* NbMoN2 in P6_3/mmc, no. 194: PET-OMAD-S (machine-learned potential) ΔH_f -0.93 eV per atom